DFT results

amorphous Ga2O3, Ga atom (bonded to 5 O and 1 H; to 5 O without the defect; 2.15 Å from the defect) at interstitial H (charge -1; as H on metal; nearest metals Ga at 1.5 Å, Ga at 2.2 Å, Ga at 2.7 Å, Ga at 2.8 Å and Ga at 2.9 Å) | HSE06 on r2SCAN geometries (remark: such values missed their lab check; a learned potential made the glass; usually not the lowest form at this charge) | C_Q(⁷¹Ga): -12.7 MHz
cubic yttria, calcium-silicon pair (CaY–SiY), charge -1, spin 1/2, on the Y site with 6 O at a mean 2.28 Å and the Y site with 6 O at a mean 2.28 Å, about C1 symmetry, nucleus: Ca with 6 O at 2.27 to 2.71 Å, part of the defect, 6.62 Å from the atom with the most spin | PBEsol on HSE06 geometries (remark: this charge is never the stable one; the isotropic part lacks core polarization) | isotropic hyperfine coupling constant a_iso of ⁴³Ca: -1.22 MHz | anisotropic ⁴³Ca hyperfine constant b (A∥ = a + 2b): -0.01 MHz
β-Si3N4(0001) surface with 6.0 NH2/nm² and 6.0 NH/nm², reaction N-H* + SiHCl3 → N-SiHCl2* + HCl (first ligand exchange), 1.50 nm² cell | rev-vdW-DF2//r2SCAN+rVV10 (remark: not checked against measurements) | binding energy before reaction (negative if bound): -0.51 eV
subsurface interstitial O under the Al-terminated NiAl(100) surface, the most weakly bound atom of an adsorbed layer of 10.6 O atoms/nm² (7 per cell), with the others left on the surface, most stable site 2.15 to 4.3 Å deep | r2SCAN+rVV10 on rescaled rev-vdW-DF2 geometries (remark: the same calculation in rev-vdW-DF2 missed its lab check on pure metals; the layer reconstructs the surface, and other reconstructions may be lower; a whole plane shifted sideways, so it may depend on the slab's size; metastable, as a structure with another adatom moved lies lower; reference state: metastable, as a structure with a displaced host atom lies lower) | energy relative to adsorbed O: 3.27 eV
reaction Ni(CH2CHCH2)(Cp)* → Ni(CH2CHCH2)* + (Cp)* on Ni/Si-terminated NiSi(111) precovered with 7.8 Ni per nm², 1.16 nm² cell | RPBE//rev-vdW-DF2 (remark: only an estimate, as no saddle converged) | Ea,app (from the gas-phase reactant): -1.49 eV
gallium nitride, phosphorus-fluorine pair (P_N–F_i), net spin 0 μB at charge +3 and 1 μB at charge +2, in a metastable form at charge +2 | hybrid DFT (HSE06) (remark: it has rearranged away from the named sites; one charge is never the lowest (negative U); such energies were too low in their lab check) | vertical photoionization energy for electron emission from charge state +2: 1.98 eV | vertical transition energy for radiative hole capture, initial charge state +2: 1.23 eV
ScAl [Pm-3m], S bound to the Al vacancy, S next to 1 Al and 4 Sc, including the vacancy's formation, S taken from H2S with release of H2, removed Al referred to the pure element | PBEsol on rescaled r2SCAN geometries (remark: not checked against measurements) | energy of solution ΔE_sol (ZPE not included): -0.25 eV | heat of solution with the ZPE correction calculated in r2SCAN: -0.33 eV
non-crystalline In–Ga–Zn oxide with [In]:[Ga]:[Zn] = 1:3:6, O atom (bonded to 3 Ga and 1 Zn; 2.49 Å from the defect) at an O vacancy with one H 3.7 Å away (charge -1; as H on metal; the missing O was bonded to 1 Ga and 3 Zn; the metals nearest to the vacant site are Ga at 1.3 Å, Ga at 1.7 Å, Zn at 2.3 Å, Zn at 3.3 Å and Zn at 3.4 Å) | LAK on r2SCAN geometries (remark: such values missed their lab check; a learned potential made the glass; metals trap two of the electrons, and in HSE06 such forms are almost never as stable as charge +1) | ¹⁷O C_Q: 2.77 MHz
HCl on Al/Ru-terminated RuAl(110) | r2SCAN+rVV10//rev-vdW-DF2 (remark: the same calculation in rev-vdW-DF2 missed its lab check on binding energies; the slab's lower magnetic state isn't used) | G_ads (harmonic), 10 Pa, 200 °C: 0.50 eV | G_ads (harmonic), 10 Pa, 300 °C: 0.70 eV | G_ads (harmonic), 10 Pa, 400 °C: 0.90 eV
InSb (F-43m) with Al replacing 3.12% of the In atoms (4.5×10²⁰ cm⁻³), periodic array of neutral dopants, at the undoped r2SCAN+rVV10 lattice, site symmetry -43m | DFT (r2SCAN) (remark: not checked against measurements) | mean Al nearest-neighbour bond length: 2.698 Å | Al off-center displacement: 0.00 Å | mean NN distance dNN of the replaced atom (undoped host): 2.824 Å
single S adatom supported on a WSe2 monolayer sheet | transition-state theory on rev-vdW-DF2 with r2SCAN+rVV10's prefactor (remark: the same calculation in r2SCAN+rVV10 missed its lab check on barriers; the search for paths was incomplete; a saddle lies slightly off the traced path; assumes that the spin changes freely along the path) | single-path hopping rate in the most favourable direction at 25 °C: 6.2e-07 s⁻¹ | single-path hopping rate in the most favourable direction at 100 °C: 0.0048 s⁻¹ | single-path hopping rate in the most favourable direction at 250 °C: 130 s⁻¹ | single-path hopping rate in the most favourable direction at 400 °C: 39000 s⁻¹
polar orthorhombic (Pca21) Hf0.5Zr0.5O2 with Al on 3.12% of the cation sites and P on 3.12% of the cation sites, stress-free, one quasi-random Hf15Zr15AlPO64 cell | DFT (LDA) (remark: not checked against measurements; uncertain, as one strain is very soft) | Hill-averaged bulk modulus: 215 GPa | shear modulus G (VRH): 96 GPa